{"formula": "gas-phase reaction MoH2Cp2 → MoHCp2 + H", "xc": "a collision-limit estimate on ωB97M(2)//PBE0-D3(BJ) with Lindemann falloff", "remark": "not checked against measurements", "log k upper limit (base 10, k in s⁻¹) at 300 °C and 100 Pa N2": -9.4}
{"formula": "substitutional F at the O site in a-InGaZnO with In:Ga:Zn = 1:3:2", "case": "at an O site originally bonded to Ga at 1.86 Å, Ga at 1.87 Å, Ga at 2.19 Å, In at 2.30 Å", "xc": "DD-PBE0", "remark": "a learned potential made the glass; not checked against measurements; one site in one model; the ion has left its site, so it's more like an interstitial near a neutral vacancy", "E_CBM - E(+/-) [eV]": 0.29}
{"formula": "TiBr4* → TiBr3* + Br* on C49 TiSi2(021) (Si-terminated, a < c < b setting)", "xc": "harmonic transition-state theory on r²SCAN+rVV10//rev-vdW-DF2", "remark": "the same calculation in rev-vdW-DF2 missed its lab check on barriers; DFT didn't follow the whole path", "lg(k_fwd/s⁻¹) at 200 °C": 11.8, "lg(k_fwd/s⁻¹) at 300 °C": 11.9, "lg(k_fwd/s⁻¹) at 400 °C": 11.9, "base-10 logarithm of the reactive sticking coefficient at 300 °C": -0.6}
{"formula": "gaseous Ti(NH2)2", "case": "name: diamidotitanium", "xc": "ωB97M-V//ωB97X-D3(BJ)", "ground-state spin multiplicity (2S + 1)": 3}
{"formula": "the gas-phase reaction MoOF4 + Si(NH2)4 → MoO(NHSi(NH2)3)F3 + HF", "case": "second reactant: a molecular model of an amino group; surface modeled: silicon nitride", "xc": "CCSD(T)//ωB97X-D3(BJ) (ωB97X-V for some structures)", "remark": "not checked against measurements; the new group bends back onto the metal, which a surface may not allow", "ΔHr(T = 298 K) [kJ mol⁻¹]": -35.0}
{"formula": "aqueous SiH3-SnH3 + OH⁻ reaction (Si–Sn cleavage, SiGeSn cluster model)", "case": "3 further explicit waters, etchant at 1 mol/L, associative path", "xc": "r²SCAN-D4/SMD//B3LYP-D4", "remark": "this method missed its lab check; the change with temperature is unreliable", "log10 of the reaction rate per bond in 1/s from the Eyring equation at 80 °C with 1 M etchant": 3.7}
{"formula": "Mo-doped (11-24)[1-100] symmetric tilt GB in hcp Ru", "case": "one solute atom per 0.65 nm²", "xc": "DFT-PBEsol", "remark": "only its sign in r2SCAN was checked against measurements", "change in Griffith work of interfacial separation per solute atom (Rice-Wang, negative if embrittling), solute at the energetically preferred site on either fracture surface [eV]": -0.08}
{"formula": "R3m InGaZnO4 with 25% of the In atoms replaced by Sb (3.1×10²¹ cm⁻³)", "case": "crystal with Ga and Zn in separate layers, periodic array of neutral dopants, at the undoped r2SCAN lattice", "xc": "DFT (r2SCAN)", "remark": "not checked against measurements", "mean lattice strain Δa/a on cell relaxation [%]": 0.619, "fractional change in the c lattice constant if the supercell were relaxed [%]": 0.099, "relative change in lattice parameter perpendicular to c at zero stress [%]": 0.879, "relative change in lattice parameter per unit dopant concentration [Å³]": 2.02, "calculated strain-only band gap change ΔEg on doping [eV]": -0.058}
{"formula": "Hf0.5Zr0.5O2:Sc (Pca2₁, 6.25% cation-site substitution, 1.56% of O sites vacant for charge balance)", "case": "(001) film at +3% biaxial strain, one quasi-random Hf15Zr15Sc2O63 cell, uniform polarization reversal through the tetragonal structure", "xc": "DFT (LDA)", "remark": "not checked against measurements; the tetragonal structure is no minimum here, so the path may pass by others", "ΔE between final and initial polarization states, E_final − E_initial, with dopants kept on their original sites [meV per formula unit]": 6.4, "ferroelectric polarization Ps along c, half of the total reversal 2P_s [μC cm⁻²]": 43.6}
{"formula": "rhombohedrally stacked 8-layer WS2 with the layer sequence AbA BcB CaC AbA BcB CaC AbA BcB", "case": "sites lettered from the bottom, anions in capitals", "xc": "DFT (LDA)", "remark": "not checked against measurements", "⟨φ⟩_8 − ⟨φ⟩_7 (layer averages of the electrostatic potential at the atoms, numbered from the lowest layer) [mV]": -91.1}
{"formula": "C3H5N2⁺ cation in water", "case": "singlet, protonated at ring N ×2; ligand, in any protonation state: pyrazole", "xc": "ωB97M-V/SMD//B3LYP-D4 with 12 explicit outer waters", "remark": "a structure keeps a stray imaginary mode", "average net IAO charge on all outer waters combined [e]": 0.21}
{"formula": "CF2O(ads) → CF2(ads) + O(ads) on the Ir(111) surface", "xc": "rev-vdW-DF2", "length of the breaking O-C bond in the transition state [Å]": 2.07, "magnitude of the TS imaginary frequency with the slab atoms held fixed [cm⁻¹]": 376, "net charge on the adsorbate at the saddle point (Bader partitioning) [e]": -0.73, "zero-point energy correction to the forward activation energy [eV]": -0.04}
{"formula": "SiO2/relaxed Si0.75Ge0.25(001)", "case": "Si atom (bonded to 4 O at 1.61 to 1.63 Å; 5.7 Å into the amorphous SiO2 from the interface) in a stack", "xc": "r²SCAN ΔSCF on HSE06 geometries", "remark": "atoms' shifts narrowly missed their lab check; one small model of the interface; the alloy is an ordered stand-in; the frozen core made Si's shifts 12% too large in test molecules; includes this model's interface dipole", "Si 2p core-level shift with respect to the mean binding energy in the Si0.75Ge0.25 interior [eV]": 4.49}
{"formula": "4H-SiC", "sg": "P63mc", "case": "interstitial B", "xc": "r²SCAN with HSE06 band edges", "remark": "a lower state may be missing; such peaks were too low in GaN", "peak photon energy emitted if electron capture by the +2 charge state is radiative [eV]": 1.09}
{"formula": "anatase TiO2 supercell of 8 formula units with 1 Y substituting for Ti and 1 F for O", "case": "lowest arrangement found, stress-free, space group Cm, the ideal anatase cell's axes a ≤ b", "xc": "r²SCAN+rVV10", "remark": "not checked against measurements; functionals give different space groups", "a [Å]": 3.776, "lattice parameter b [Å]": 3.820, "lattice constant c [Å]": 10.030, "V/f.u. [Å³]": 36.17, "largest deviation of α, β or γ from 90° [°]": 0.5}
{"formula": "[RuF2(OH)4]²⁻ anion in water", "case": "octahedral, triplet", "xc": "ωB97M-V/SMD//B3LYP-D4 with no outer waters", "WBI_min(Ru–F)": 0.35, "max. WBI(Ru–F)": 0.41, "smallest Wiberg bond order among the Ru–OH bonds": 0.53, "max. WBI(Ru–OH)": 0.65}
{"formula": "the gas-phase reaction [InH2(SH)]2 → 2 InH2(SH)", "xc": "a collision-limit estimate on r²SCAN-D4//PBE0-D3(BJ)", "remark": "not checked against measurements", "upper limit of log10 k∞ (k∞ in s⁻¹) at 200 °C": 3.2, "upper limit of log10 k∞ (k∞ in s⁻¹) at 300 °C": 5.9, "upper limit of log10 k∞ (k∞ in s⁻¹) at 400 °C": 7.8}
{"formula": "the aqueous equilibrium [WO2Cl2(OH)(H2O)]⁻ ⇌ [WO2Cl2(OH)2]²⁻ + H⁺", "xc": "DLPNO-CCSD(T)/CBS//B3LYP-D4 plus ωB97M-V/SMD solvation with no outer waters and a literature proton hydration energy", "remark": "the same calculation in ωB97M-V/SMD missed its lab check; the method's mean absolute error on like measurements is 4.4 log units", "pKa (25 °C)": 6.9}
{"formula": "C2H5SH adsorbed on the clean TiN(100) surface", "case": "coverage 0.86 per nm², intact", "xc": "rev-vdW-DF2", "shortest interfacial S-Ti bond, adsorbate S to substrate Ti [Å]": 2.68}
{"formula": "molybdenum silicide MoSi2", "sg": "I4/mmm", "case": "C11b structure, under a constant hydrostatic pressure of 8 GPa, in tension along [001], other stresses relaxed, stress and strain counted from the hydrostatic state", "xc": "DFT (r2SCAN)", "remark": "past the first instability in r2SCAN", "enthalpy change ΔH at a tensile strain of 12.5% [meV atom⁻¹]": 242.8, "enthalpy change ΔH at a tensile strain of 15% [meV atom⁻¹]": 323.3, "enthalpy change ΔH at a tensile strain of 17.5% [meV atom⁻¹]": 407.3, "enthalpy change ΔH at a tensile strain of 20% [meV atom⁻¹]": 492.4, "enthalpy change ΔH at a tensile strain of 22.5% [meV atom⁻¹]": 576.5, "enthalpy change ΔH at a tensile strain of 25% [meV atom⁻¹]": 657.9}
{"formula": "bare Mo(110)", "case": "surface Mo atom (bonded to 10 Mo, and to N of the adsorbate; 0.1 Å above the adsorbate-free surface's top heavy atom) beside intact adsorbed BuNH2, coverage 0.89 per nm²", "xc": "r²SCAN on r²SCAN+rVV10 geometries", "Bader charge on Mo in the ground state [e]": 0.20, "Bader charge on Mo in the core-hole state, including the charge of the hole [e]": -0.24}
{"formula": "gas-phase dissociation Mo(iPr)Cl5⁺ (rearranged) → MoCl5 + iPr⁺", "xc": "ωB97M-V//ωB97X-D3(BJ)", "remark": "not checked against measurements", "0 K dissociation energy [eV]": 1.13}
{"formula": "Si", "case": "Cu at an interstitial site, with the pure elements as reservoirs", "xc": "rev-vdW-DF2 with HSE06 band edges", "remark": "a lower state may be missing; not checked against measurements", "defect formation enthalpy with the Fermi energy at midgap [eV]": 1.48, "ground-state defect charge for EF − EV = Eg/2 [e]": 1}
{"formula": "an isolated pair of neutral S and Ag atoms", "case": "lowest electronic state found, relative to the separate atoms", "xc": "scalar-relativistic ωB97M-V", "remark": "not checked against measurements", "interaction energy ΔE_int at 0.25 Å [eV]": 8055.8, "interaction energy ΔE_int at 0.3 Å [eV]": 5355.8, "interaction energy ΔE_int at 0.35 Å [eV]": 3715.5, "interaction energy ΔE_int at 0.4 Å [eV]": 2597.4, "interaction energy ΔE_int at 0.45 Å [eV]": 1862.6, "interaction energy ΔE_int at 0.5 Å [eV]": 1372.3}